DFT results

Calculations on a Sr2TeH2(100) slab (I4/mmm) (slab thickness = 12.3 Å) with N12-SX yield a calculated direct band gap of 0.849 eV. Calculations on Sn3Mg2Se2Te3 (Immm) with PBEsol yield a cell volume per atom of 27.3 Å3/atom. With MS1, we obtain for GaAlSTeSe (P1) (remark: doubtful: it includes the strain energy of another functional's geometry) a formation energy referenced to the Cc phases of GaAlSSe2 and GaAlSTe2 of 9.929 meV atom⁻¹. With AM05, we obtain for Co2AgAl3 (P4/mmm) a density of states within about 0.4 eV of the Fermi energy of 0.478 states/eV per atom. With r2SCAN, we obtain for a neutral Na vacancy defect in ordered Rb0.5Na0.5MgP (P4mm) (calculated in a cell of 24 atoms) a largest atomic spin magnetic moment of 0.112 μB. With LDA, we obtain for HfPtAl (P-62m) a density of states within about 0.4 eV of the Fermi energy of 0.367 states/eV per atom. Calculations on PNF2 (Cmc21) with AFQMC yield an E_coh of 4.384 eV atom⁻¹. Calculations on a Mg5Zn(11-20) slab (P-6m2) (slab thickness = 9.4 Å) with HSE06 (remark: doubtful) yield a density of states within about 0.2 eV of the Fermi energy of 0.356 states/eV per atom. With optB86b-vdW, we obtain for SrRhBi (P21/m) (remark: doubtful: it includes the strain energy of another functional's geometry) a ΔHf of -0.49 eV atom⁻¹. Calculations on Na at the Nb position (12-fold site) in Nb3B4 (C2/m) (substituted fraction x = 1/15) with HSE06 yield a density of states within about 0.4 eV of the Fermi energy of 0.181 states/eV per atom. With optPBE-vdW, we obtain for Sb substituting for Te (site 1 of 3) in MgCdSTe (P3m1) (1 in 12) (remark: doubtful: the moment doesn't fit the electron count, so bands are partly filled on this k-mesh) a total magnetization of the cell of 0.556 μB and a largest atomic spin magnetic moment of 0.120 μB. Calculations on a neutral native As interstitial in ordered MoAs0.75P0.25 (Pm) (pure-element reservoirs, 32-atom supercell) with PET-OMat-S (machine-learned potential) yield a formation enthalpy of 4.01 eV. With r2SCAN, we obtain for a LaY2Sc2(100) slab (P4/mbm) (slab thickness = 9.1 Å) a WF of 3.20 eV. With r2SCAN, we obtain for Hf5TaC2 (P3m1) a density of states within about 0.4 eV of the Fermi energy of 0.696 states/eV per atom. With r2SCAN+SOC, we obtain for a MgAgCu(100) slab (P4/nmm) (slab thickness = 7.6 Å) a calculated Eg of 0.00 eV. Calculations on MgMnSe2 (P-4m2) with SCAN+rVV10 yield a cell volume per atom of 25.5 Å3/atom.